Simulation summary

Crystal  Space group  System  Functional  Result  expt.
YAlSi  I41md  -  SevenNet-l3i5 (machine-learned potential)  E_form -0.6 eV atom⁻¹  -
LaFClI  R3m  -1.5% biaxial strain parallel to (0001)  HSE06+D3  theoretical smallest direct gap 4.084 eV; E_strained − E_unstrained 5.339 meV per atom; average in-plane stress (tensile positive) -1.960 GPa  -
indium gallium zinc oxide  R3m  -  PBEsol on HSE06 bands+SOC  isotropically averaged electron mobility μe at 300 K 324.9 cm²/(V s); basal-plane electron mobility at 300 K 342.8 cm²/(V s); electron mobility (∥ c, 300 K) 289.1 cm²/(V s)  InGaZnO4 (amorphous): electron mobility 20.8 cm²/(V s) (7.7e+19 carriers per cm³, 298 K, Hall mobility, n-type, nominal target composition, film Zn content differs, van der Pauw), electron mobility 10 cm²/(V s) (298 K, film deposited at room temperature)
AuAsS2  P-1  -  GGA-PBEsol  mass per unit volume 5.997 g/cm³; average nearest-neighbour interatomic distance 2.284 Å; cell parameter a 5.289 Å; unit-cell edge length b 6.100 Å; c-axis lattice parameter 6.211 Å; mean bond length at the As site for 4-fold coordination 2.438 Å  -